ωB97M-V//r2SCAN+rVV10 with a CCSD(T) cluster correction predicts that the reaction O-SiHCl2* + OH → O-SiHCl(OH)* + Cl (ligand's substitution by a radical; following O-H* + SiHCl3 → O-SiHCl2* + HCl; the grafted Si is bonded to one O of the surface) on α-cristobalite SiO2(101) with 4.9 single Si-OH groups per nm² (1.63 nm² simulation cell) (remark: not checked against measurements) has a net reaction energy including product desorption, from separated reactants to separated products of -1.25 eV, a reaction energy ΔE, separated reactants → adsorbed products (before desorption) of -1.06 eV and an E_des of the gaseous product of -0.20 eV.
HISS gives C on Si's site next to Ti on Si's site in beta-Si3N4 [P63/m] (net spin 0 μB at charge -2 and 1 μB at charge -3, in a metastable form at charge -2) (remark: it has rearranged away from the named sites; such values missed their lab check) a Franck–Condon relaxation energy in charge state -2 after a vertical transition from charge state -3 of 0.77 eV, a Huang–Rhys factor in charge state -2, starting from the geometry of charge state -3 of 10, a ħΩ (charge -2, -2/-3 configuration coordinate) of 64 meV, a Franck–Condon relaxation energy in charge state -3 after a vertical transition from charge state -2 of 0.79 eV, a Huang–Rhys factor in charge state -3, starting from the geometry of charge state -2 of 11 and a ħΩ (charge -3, -2/-3 configuration coordinate) of 61 meV.
harmonic transition-state theory on r2SCAN+rVV10//rev-vdW-DF2 predicts that Mo(CH2CHCHCH2)3* → Mo(CH2CHCHCH2)2(CH2CHCCH2)* + H* on Mo(110) precovered with 1.7 CH2CHCHCH2/nm² (periodic surface cell of 1.75 square nanometres) (remark: the same calculation in rev-vdW-DF2 missed its lab check on clean surfaces' barriers; may be too fast, as any rise to the separated fragments isn't counted) has a base-10 logarithm of the forward reaction rate constant in s⁻¹ at 200 °C of 6.3, a base-10 logarithm of the forward reaction rate constant in s⁻¹ at 300 °C of 7.5 and a base-10 logarithm of the forward reaction rate constant in s⁻¹ at 400 °C of 8.3.
transition-state theory on HSE06-D3(BJ)//r2SCAN+rVV10 predicts that the reaction AsH2C(CH3)3(g) + CH3* → AsHC(CH3)3* + CH4(g) (exchange with a surface group; the molecule's H atom bonds to the surface group's C atom, and the rest of the molecule stays on the surface) at a surface Ga atom on otherwise bare GaAs(110) (neighbouring As capped by H, 1.35 nm² simulation cell) (remark: not checked against measurements) has a lg(k/s⁻¹), adsorbed state → TS, at 400 °C of 3.3, a lg(k/s⁻¹), adsorbed state → TS, at 550 °C of 4.9 and a lg(k/s⁻¹), adsorbed state → TS, at 700 °C of 6.1.
r2SCAN+rVV10 predicts that an F atom (bonded to 2 Hf of the surface) of reacted F2 (split into F (on N) and F (on Hf)) on aminated monoclinic HfO2(001), with 3.8 bridging NH2 and 3.8 bridging OH per nm² (coverage 0.95 per nm²) (remark: the surface is metastable, as it has a lower form; other products may be lower) has a shortest F(adsorbate)–Hf(surface) bond length of 2.14 angstrom, a length of the longest bond from fluorine to surface hafnium of 2.16 angstrom and a height z (z = 0 at the top heavy atom of the adsorbate-free surface) of -0.2 angstrom.
rev-vdW-DF2//r2SCAN+rVV10 predicts that the etch step (*Ge)Ge(OH)3 + H2O(g) + NH3(g) → *GeH + Ge(OH)4(g) + NH3(g) (H2O breaking the last Ge-Ge back bond, with NH3 as the proton's relay; once the site has reacted with 2 H2O) on Ge(100)-(2×1), with one H on each dimer atom (1.28 nm² cell) (remark: not checked against measurements; may include the relief of strain in an etched pit) has a reaction energy ΔEr (free reactants → free products) of 0.36 eV, an energy of the adsorbed products relative to the separated reactants of -0.22 eV and a total desorption energy of the two gaseous products of 0.58 eV.
DD-r2SCAN predicts that Ga on Al's site next to N on O's site in theta-Al2O3 [C2/m] (in its lowest form at each charge) (remark: not checked against measurements) has a relaxation volume of the defect with charge 0 of 4.7 Å^3.
PBEsol on r2SCAN geometries predicts that one impact of a neutral 25 eV F atom on Si(100)-(2×1), with one F on each dimer atom (incident along the normal, aimed at a point 0.1 Å from the highest Si atom, on a line that passes 0.59 Å from F 1.5 Å above the top and 0.10 Å from Si at the top, slab at 0 K, at the moment of the greatest force on the projectile) (remark: not checked against measurements; one trajectory, not a mean) has an E_pot relative to the resting slab plus the isolated projectile of 6.29 eV.
PBE0-D3(BJ)//ωB97X-D3(BJ) (ωB97X-V for some structures) gives the ligand-exchange channel of the gas-phase W(CH3)6 + SiH3N(CH3)2 reaction leading to W(N(CH3)2)(CH3)5 + SiH3CH3 (remark: not checked against measurements) a ΔH_rxn at 298 K of -71.2 kJ/mol.
PBE0-D3(BJ)//ωB97X-D3(BJ) gives the vapor-phase exchange reaction [Hf(N(CH3)2)4] + Al(CH3)3 → [Hf(N(CH3)2)3(CH3)] + [Al(N(CH3)2)(CH3)2] (remark: not checked against measurements) a ΔH_rxn at 298 K of 6.0 kJ/mol.
r2SCAN+rVV10 predicts that a single Mn atom adsorbed on Cu(111) at a biaxial strain of −1.5% (remark: this method missed its lab check on metal adatoms) has an energy of adsorption from the free atom (negative for stable adsorption) of -2.677 eV.
RPBE//r2SCAN+rVV10 gives the reaction N-Ta(NtBu)(NEt2)2* + H → N-Ta(NtBu)(NEt2)(NEtCHMe)* + H2 (hydrogen abstraction by a radical; following N-H* + Ta(NtBu)(NEt2)3 → N-Ta(NtBu)(NEt2)2* + HNEt2; the grafted Ta is bonded to one N of the surface) on θ-TaN(0001) terminated by a full layer of NH at the sites of the next N layer (0.89 nm² simulation cell) (remark: not checked against measurements; its electronic state is in doubt; no saddle was found; the path ends above the lowest product, and the step's own rise may be far lower) an energetic span δE, max(Ej − Ei) with state j after state i, desorption included of 0.00 eV.
DD-r2SCAN + one-dimensional multiphonon theory with HSE06 coupling predicts that O-site N neighboring an O-site vacancy in monoclinic Ga2O3 (on O bonded to 3 Ga at 1.91 Å on average and O bonded to 4 Ga at 2.01 Å on average, magnetization 1 μB per cell at charge 0 and 0 μB per cell at charge -1, not the lowest-energy form at charge -1) (remark: one charge is never the lowest (negative U); near or past the s-wave limit, so it only shows fast capture; such values missed their lab check badly, and real capture can be far faster) has a direct multiphonon-emission cross section for conduction-band electron capture at 300 K, q = 0 of 2.6e-13 cm².
rev-vdW-DF2 predicts that the reaction Ir(EtCp)(chd)* + O* → Ir(chd)* + cyclo[C(CH2CH3)(O)CHCHCHCH]* on Ir(100) (chd: 1,3-cyclohexadiene) (remark: this method puts whole depositions too far uphill; an adsorbed state has a lower form, perhaps behind a barrier) has a reaction energy at infinite separation of the adsorbed species of -3.45 eV.
hybrid DFT (HSE06) predicts that La-site Sn in A-La2O3 (overall spin moment 0 μB when the defect charge is +1, 1 μB when it is 0, metastable arrangement when it is +1) (remark: one charge is never the lowest (negative U)) has a donor level (1+/0) above Ev of 2.83 eV and a donor level (1+/0) below Ec of 2.40 eV.
PBEsol on HSE06 geometries gives Zr-site La neighboring Zr-site Ti in m-ZrO2 (charge -2, spin 1/2, about C1 symmetry, nucleus: Zr with 7 O at 2.05 to 2.32 Å, 3.55 Å from the atom with the most spin) a N↑ − N↓ in the atom's Voronoi cell of 0.013 electrons.
rev-vdW-DF2 predicts that an ordered monolayer of the thiol C4H10S (R-SH → RS* + ½ H2, R = butyl) on pristine (001) surface of β-Mo2N (remark: not checked against measurements; r2SCAN+rVV10's magnetism here may be an artefact; the uncoated surface has a lower, rebuilt form; a small difference, which magnifies errors) has an energy change per molecule added on taking the packing density from 3.69 to 5.54 per nm² (negative if energy is released) of -1.9 eV.
hybrid DFT (HSE06) predicts that an O vacancy with added N near the interface of amorphous SiO2 on β-Ga2O3(-201) (β-Ga2O3, 1.0 Å from interface 1) (remark: one site in one model; the passivant doesn't stay bonded at the defect) has a total spin moment in charge state +5 of 0.00 μB, a nearest-neighbour distance of the N atom (N–O), q = +5 of 1.087 angstrom and an IAO charge on the nitrogen atom (q = +5) of 0.42 e.
DFT (r2SCAN) gives hcp Ru Σ7 (0001) twist grain boundary containing Ag (solute on the most highly compressed Ru site, 1.33 nm² of boundary per solute atom) (remark: this method missed its lab check) a segregation energy ΔE_seg from a bulk Ru substitutional site (negative if bound) of -0.08 eV.
hybrid DFT (HSE06) predicts that interstitial H (charge 0; as H on metal; nearest metals Zn at 1.7 Å, Zn at 2.3 Å, Ga at 2.9 Å, Ga at 3.2 Å and Ga at 3.3 Å) in amorphous In-Ga-Zn oxide (In:Ga:Zn = 3:2:1) (remark: not checked against measurements; a learned potential made the glass; the structure isn't a minimum in HSE06) has a ½[ε(q+1/q) − ε(q/q−1)], positive if this form is never stable, counting only the hydride at -1 of 1.90 eV.
PBEsol ΔSCF on r2SCAN+rVV10 geometries gives a surface Cu atom (bonded to H and O; 1.0 Å below the adsorbate-free surface's top heavy atom; one of 2 alike) beside reacted SiH4 (split into SiH3 (on Cu and O) and H (on Cu)) on clean (111) surface of Cu2O (coverage = 0.81/nm2) (remark: its lab check passed, but had no case like this; another termination may be more stable; the surface is metastable, as it has a lower form; includes a rearrangement of the slab; its calibration, in a metal, may not carry over; other products may be lower; less sure for a transition metal in a compound) a Cu 2p3/2 core ionization energy (relative to the vacuum level of the surface with no adsorbate, calibrated using one experimental peak) of 937.79 eV.
r2SCAN ΔSCF on r2SCAN+rVV10 geometries gives an N atom (bonded to 2 H, and to Ti of the surface) of intact adsorbed NH2 on TiN(111), with a full layer of NH in the places of the next N (coverage 1.08 per nm²) (remark: its lab check passed, but had no case like this; an idealized termination; at best metastable, as a reacted form is lower; a bond of the surface opens) a ΔBE_initial(N 1s) vs. substrate peak of -0.14 eV.
HSE06 on r2SCAN geometries predicts that an O atom (bonded to 2 Ga and 1 Zn at 1.84 to 1.95 Å) in amorphous indium gallium zinc oxide with an atomic ratio of In:Ga:Zn = 1:1:4 (melt-quench model no. 5, without defects) (remark: such values missed their lab check; a learned potential made the glass; the sign means little, as η is near 1) has a NQCC C_Q for ¹⁷O of 5.59 MHz.
HSE06 at r2SCAN's lattice predicts that O-site F neighboring O-site N in tetragonal SnO (charge 0, C2 symmetry, local vibrational mode: the only one) (remark: its lab check passed, but had no case like this) has a harmonic vibrational frequency (72-site supercell, single k-point) of 576 cm-1.